{"formula": "TaIr2Ag", "sg": "Fm-3m", "xc": "PBE", "ΔH_f [eV per atom]": -0.14}
{"formula": "MgCdTe2", "sg": "P3m1", "case": "+0.75% biaxial strain in the (0001) plane", "xc": "PBEsol", "V/N [Å^3/atom]": 34.1}
{"formula": "Mg3P2", "sg": "P-3m1", "xc": "PET-OMAD-S (machine-learned potential)", "Voigt–Reuss–Hill shear modulus [GPa]": 27.96, "VRH Young's modulus [GPa]": 72.90, "elastic tensor component C11 [GPa]": 113.4, "elastic tensor component C12 [GPa]": 52.68, "elastic tensor component C13 [GPa]": 33.74, "elastic tensor component C33 [GPa]": 96.10}
{"formula": "NaLiS2", "sg": "P63/mmc", "case": "-0.8% uniaxial strain along [1-100]", "xc": "RPBE", "remark": "doubtful: the differences between the cells may be largely numerical noise or rounding", "hole effective mass (harmonic mean over directions) [m₀]": 0.787}